DFT-PBEsol run on monoclinic Cu6SeTe5 (#8) finished: average distance from the Te site to the atoms in its nearest-neighbour shell = 2.561 Å
GFN1-xTB (tight binding) run on CuPt-ordered Ga2PAs, under biaxial strain of -1% in the (0001) plane finished: atomic volume = 22.8 Å³ per atom